According to r2SCAN+rVV10, a Ti atom (bonded to 4 Br, and to Ni of the surface) of intact adsorbed TiBr4 on clean NiAl(110) surface (adsorbate coverage of 1.08 per nm²) has a bond distance R(Ti–Br) of 2.53 Å, a d(Ti–Ni_surf) of 2.26 Å and a height above the topmost non-hydrogen atom of the adsorbate-free surface of 2.1 Å.